Computed values

Bi₂RuTiO₆ (C2/m, no. 12), P = 16 GPa
functional: DFT (r2SCAN)
lattice constant a: 5.691 Å
lattice constant b: 5.358 Å
lattice constant c: 7.615 Å
density: 9.520 g/cm³
mean distance to the nearest neighbour: 2.006 Å
shortest distance from O to its first shell of neighbours: 1.879 Å

Cs₂SrCdSb₂ (P4̄m2, no. 115)
functional: hybrid DFT (HSE06)
theoretical band gap: 1.2 eV

MnCoAl (I4mm, no. 107)
functional: DFT (PBEsol)
lowest optical phonon at the zone centre (negative if imaginary): 238.1 cm⁻¹

CoCr₂Se₄ (C2/m, no. 12)
functional: PBEsol+SOC
net moment: 1.0 μB per atom

alpha-B (R3̄m, no. 166), (112̄0) biaxial strain, ε∥ = +2.4%, ε⊥ = 0
functional: optB88-vdW
theoretical smallest direct gap: 2.031 eV
experiment: B (amorphous): smallest direct gap = 1.38 eV (film, from spectral dependence of imaginary permittivity, optical constants)

NiSeBr (C2/m, no. 12)
functional: rev-vdW-DF2
volume: 24 Å³ per atom

Hf₂ZrSeTe₅ (P3m1, no. 156)
functional: vdW-DF3-opt2
density of states within about 0.2 eV of the Fermi level: 0.256 states/eV per atom

V8CrMo3 (C2/m)
functional: MACE-MPA-0 (machine-learned potential)
lowest optical phonon at the zone centre (negative if imaginary): 156.4 cm⁻¹

MnPd₂Ni (P4/mmm, no. 123)
functional: PBEsol+SOC
remark: not the ground state
net moment: 1.3 μB per atom

TiVInC (P6₃mc, no. 186)
functional: DFT (PBEsol)
elastic constant C33: 262.5 GPa
elastic constant C44: 105.2 GPa
Poisson's ratio (Hill average): 0.225
longitudinal speed of sound in a polycrystal: 6.284 km/s
transverse speed of sound in a polycrystal: 3.742 km/s
elastic Debye temperature: 514.3 K

Ta₅Mo (Cmmm, no. 65), P = 16 GPa
functional: DFT (r2SCAN)
lattice constant a: 4.537 Å
lattice constant b: 13.63 Å
lattice constant c: 3.203 Å
density: 16.77 g/cm³
mean distance to the nearest neighbour: 2.746 Å

chalcopyrite CdGeP₂ (I4̄2d, no. 122)
functional: LAK
onset of strong absorption (10 per μm): 2.286 eV
reflectance at 589 nm: 34.02 %
refractive index at 589 nm: 3.786
extinction coefficient at 589 nm: 0.214
refractive index at 193 nm: 1.649
extinction coefficient at 193 nm: 2.434
experiment: refractive index = 3.15 (chalcopyrite, at 10600 nm)